DFT results

| Compound | Case | Method | Remark | Result |
|---|---|---|---|---|
| glassy Nb2O5 | one triplet O2 molecule | transition-state theory on r2SCAN+rVV10 | not checked against measurements; a learned potential made the glass; the search can miss sites where the gas takes an electron or reacts; uncertain by an order of magnitude or more; a real film may be far more permeable; in some cells what the saddle joins is unconfirmed, or the top is approximate, as no saddle converged, or a lower path may be missing | log₁₀[P/(mol m⁻¹ s⁻¹ Pa⁻¹)] for the dilute gas at 25 °C, 5-cell median -41.0; log₁₀[P/(mol m⁻¹ s⁻¹ Pa⁻¹)] for the dilute gas at 200 °C, 5-cell median -31.7; log₁₀[P/(mol m⁻¹ s⁻¹ Pa⁻¹)] for the dilute gas at 400 °C, 5-cell median -26.9 |
| low-density a-SiO2 | one NO molecule, at one cell's bottleneck, centred 2.93 Å from the nearest atom of the undisturbed glass, closest contact N to O 2.95 Å | transition-state theory on r2SCAN+rVV10 | not checked against measurements; the glass is a bond-switching model; the search can miss sites where the gas takes an electron or reacts; what the saddle joins is unconfirmed; the top is approximate, as no saddle converged; uncertain by an order of magnitude or more; a real film may be far more permeable | base-10 logarithm of the gas permeability of that cell in mol/(m·s·Pa) at 25 °C in the dilute limit -11.2; base-10 logarithm of the gas permeability of that cell in mol/(m·s·Pa) at 200 °C in the dilute limit -12.1; base-10 logarithm of the gas permeability of that cell in mol/(m·s·Pa) at 400 °C in the dilute limit -12.5; base-10 logarithm of the gas permeability of that cell in mol/(m·s·Pa) at 900 °C in the dilute limit -12.8 |
| glassy As2Se3 | one triplet O2 molecule, at one cell's bottleneck, centred 1.57 Å from the nearest atom of the undisturbed glass, closest contact O to As 2.91 Å | transition-state theory on r2SCAN+rVV10 | not checked against measurements; a learned potential made the glass; the search can miss sites where the gas takes an electron or reacts; one of the path's saddles is unconfirmed, so the barrier may be too low; uncertain by an order of magnitude or more; a real film may be far more permeable | base-10 logarithm of the gas permeability of that cell in mol/(m·s·Pa) at 25 °C in the dilute limit -25.3; base-10 logarithm of the gas permeability of that cell in mol/(m·s·Pa) at 200 °C in the dilute limit -21.4; base-10 logarithm of the gas permeability of that cell in mol/(m·s·Pa) at 400 °C in the dilute limit -19.4 |
| glassy GeSe2 | one Xe atom | transition-state theory on rev-vdW-DF2 on r2SCAN+rVV10 geometries | not checked against measurements; a learned potential made the glass; uncertain by an order of magnitude or more; a real film may be far more permeable; in some cells what the saddle joins is unconfirmed, or counted from a lower form of the glass, or the top is approximate, as no saddle converged | log₁₀[P/(mol m⁻¹ s⁻¹ Pa⁻¹)] for the dilute gas at 25 °C, 5-cell median -34.9; log₁₀[P/(mol m⁻¹ s⁻¹ Pa⁻¹)] for the dilute gas at 200 °C, 5-cell median -27.2; log₁₀[P/(mol m⁻¹ s⁻¹ Pa⁻¹)] for the dilute gas at 400 °C, 5-cell median -23.3 |
| glassy Na2Si2O5 | one H2O molecule, at one cell's bottleneck, in a ring of 4 Na, 2 Si and 6 O atoms, centred 0.4 Å from the nearest atom of the undisturbed glass, closest contact H to O 1.60 Å | transition-state theory on r2SCAN+rVV10 | not checked against measurements; a learned potential made the glass; bonds of the glass change; may hold only below about 10^-8 Pa; for the intact gas, which may also react with the glass; a lower path may be missing; uncertain by an order of magnitude or more; a real film may be far more permeable | base-10 logarithm of the gas permeability of that cell in mol/(m·s·Pa) at 25 °C in the dilute limit -20.1 |
| glassy ZnSnO3 | one Ne atom | transition-state theory on rev-vdW-DF2 on r2SCAN+rVV10 geometries | not checked against measurements; a learned potential made the glass; uncertain by an order of magnitude or more; a real film may be far more permeable; in some cells the energy may include a settling of the glass, or the gas only turns or shifts at the saddle | log₁₀[P/(mol m⁻¹ s⁻¹ Pa⁻¹)] for the dilute gas at 25 °C, 3-cell median -52.8; log₁₀[P/(mol m⁻¹ s⁻¹ Pa⁻¹)] for the dilute gas at 200 °C, 3-cell median -38.5; log₁₀[P/(mol m⁻¹ s⁻¹ Pa⁻¹)] for the dilute gas at 400 °C, 3-cell median -31.2 |
| glassy MgSiO3 | one N2 molecule, at one cell's bottleneck, in a ring of 3 Mg, 3 Si and 6 O atoms, centred 1.86 Å from the nearest atom of the undisturbed glass, closest contact N to O 2.41 Å | transition-state theory on r2SCAN+rVV10 | not checked against measurements; a learned potential made the glass; bonds of the glass change; one of the path's saddles is unconfirmed, so the barrier may be too low; a lower path may be missing; uncertain by an order of magnitude or more; a real film may be far more permeable | base-10 logarithm of the gas permeability of that cell in mol/(m·s·Pa) at 25 °C in the dilute limit -75.7; base-10 logarithm of the gas permeability of that cell in mol/(m·s·Pa) at 200 °C in the dilute limit -53.4; base-10 logarithm of the gas permeability of that cell in mol/(m·s·Pa) at 400 °C in the dilute limit -42.0; base-10 logarithm of the gas permeability of that cell in mol/(m·s·Pa) at 900 °C in the dilute limit -30.4 |
| glassy SnO2 | one Kr atom | transition-state theory on rev-vdW-DF2 on r2SCAN+rVV10 geometries | not checked against measurements; a learned potential made the glass; uncertain by an order of magnitude or more; a real film may be far more permeable; in some cells a lower path may be missing, or what the saddle joins is unconfirmed, or one of the path's saddles is unconfirmed, so the barrier may be too low, or the top is approximate, as no saddle converged | log₁₀[P/(mol m⁻¹ s⁻¹ Pa⁻¹)] for the dilute gas at 25 °C, 5-cell median -116.9; log₁₀[P/(mol m⁻¹ s⁻¹ Pa⁻¹)] for the dilute gas at 200 °C, 5-cell median -79.1; log₁₀[P/(mol m⁻¹ s⁻¹ Pa⁻¹)] for the dilute gas at 400 °C, 5-cell median -59.9 |
| amorphous Si40O70 cell representing SiOₓ at x = 1.75 | one HF molecule, at one cell's bottleneck, in a ring of 7 Si and 5 O atoms, centred 2 Å from the nearest atom of the undisturbed glass, closest contact H to O 1.42 Å | transition-state theory on r2SCAN+rVV10 | not checked against measurements; the glass is a bond-switching model; may hold only below about 10^3 Pa; uncertain by an order of magnitude or more; a real film may be far more permeable | base-10 logarithm of the gas permeability of that cell in mol/(m·s·Pa) at 25 °C in the dilute limit -20.9 |
| amorphous La2Si2O7 | one H2O molecule, at one cell's bottleneck, in a ring of 2 La, 3 Si and 5 O atoms, centred 1.29 Å from the nearest atom of the undisturbed glass, closest contact H to O 1.82 Å | transition-state theory on r2SCAN+rVV10 | not checked against measurements; a learned potential made the glass; bonds of the glass change; may hold only below about 10^-4 Pa; for the intact gas, which may also react with the glass; a lower path may be missing; uncertain by an order of magnitude or more; a real film may be far more permeable | base-10 logarithm of the gas permeability of that cell in mol/(m·s·Pa) at 25 °C in the dilute limit -27.6 |
| borosilicate glass with four B to 15 Si (modelled as Si30B8O72) | one triplet O2 molecule, at one cell's bottleneck, in a ring of 6 Si, 2 B and 8 O atoms, centred 2.21 Å from the nearest atom of the undisturbed glass, closest contact O to O 2.47 Å | transition-state theory on r2SCAN+rVV10 | not checked against measurements; the glass is a bond-switching model; the search can miss sites where the gas takes an electron or reacts; uncertain by an order of magnitude or more; a real film may be far more permeable | base-10 logarithm of the gas permeability of that cell in mol/(m·s·Pa) at 25 °C in the dilute limit -24.1; base-10 logarithm of the gas permeability of that cell in mol/(m·s·Pa) at 200 °C in the dilute limit -20.7; base-10 logarithm of the gas permeability of that cell in mol/(m·s·Pa) at 400 °C in the dilute limit -19.0; base-10 logarithm of the gas permeability of that cell in mol/(m·s·Pa) at 900 °C in the dilute limit -17.1 |
| glassy MgAl2O4 | one triplet O2 molecule, at one cell's bottleneck, in a ring of 5 Al and 5 O atoms, centred 1.21 Å from the nearest atom of the undisturbed glass, closest contact O to Al 2.15 Å | transition-state theory on r2SCAN+rVV10 | not checked against measurements; a learned potential made the glass; bonds of the glass change; the search can miss sites where the gas takes an electron or reacts; for the intact gas, which may also react with the glass; the gas is partly an ion, which semilocal DFT favours; a lower path may be missing; uncertain by an order of magnitude or more; a real film may be far more permeable | base-10 logarithm of the gas permeability of that cell in mol/(m·s·Pa) at 25 °C in the dilute limit -67.9; base-10 logarithm of the gas permeability of that cell in mol/(m·s·Pa) at 200 °C in the dilute limit -48.6; base-10 logarithm of the gas permeability of that cell in mol/(m·s·Pa) at 400 °C in the dilute limit -38.8 |
| glassy CaMgSi2O6 | one triplet O2 molecule | transition-state theory on r2SCAN+rVV10 | not checked against measurements; a learned potential made the glass; the search can miss sites where the gas takes an electron or reacts; uncertain by an order of magnitude or more; a real film may be far more permeable; in some cells a lower path may be missing, or what the saddle joins is unconfirmed, or one of the path's saddles is unconfirmed, so the barrier may be too low, or the top is approximate, as no saddle converged | log₁₀[P/(mol m⁻¹ s⁻¹ Pa⁻¹)] for the dilute gas at 25 °C, 5-cell median -41.6; log₁₀[P/(mol m⁻¹ s⁻¹ Pa⁻¹)] for the dilute gas at 200 °C, 5-cell median -31.9; log₁₀[P/(mol m⁻¹ s⁻¹ Pa⁻¹)] for the dilute gas at 400 °C, 5-cell median -26.9; log₁₀[P/(mol m⁻¹ s⁻¹ Pa⁻¹)] for the dilute gas at 900 °C, 5-cell median -21.8 |
| glassy Y2O3 | one Ar atom, at one cell's bottleneck, centred 1.71 Å from the nearest atom of the undisturbed glass, closest contact Ar to O 2.61 Å | transition-state theory on r2SCAN+rVV10 | not checked against measurements; a learned potential made the glass; bonds of the glass change; a lower path may be missing; uncertain by an order of magnitude or more; a real film may be far more permeable | base-10 logarithm of the gas permeability of that cell in mol/(m·s·Pa) at 25 °C in the dilute limit -84.0; base-10 logarithm of the gas permeability of that cell in mol/(m·s·Pa) at 200 °C in the dilute limit -58.2; base-10 logarithm of the gas permeability of that cell in mol/(m·s·Pa) at 400 °C in the dilute limit -45.2 |
| amorphous SiBCN with 8 at.% H (Si28B24N54C8H10 model) | one NO molecule, at one cell's bottleneck, in a ring of 5 Si, 2 B and 7 N atoms, centred 1.27 Å from the nearest atom of the undisturbed glass, closest contact N to H 2.08 Å | transition-state theory on r2SCAN+rVV10 | not checked against measurements; the glass is a bond-switching model; the search can miss sites where the gas takes an electron or reacts; for the intact gas, which may also react with the glass; uncertain by an order of magnitude or more; a real film may be far more permeable | base-10 logarithm of the gas permeability of that cell in mol/(m·s·Pa) at 200 °C in the dilute limit -24.1; base-10 logarithm of the gas permeability of that cell in mol/(m·s·Pa) at 400 °C in the dilute limit -21.6 |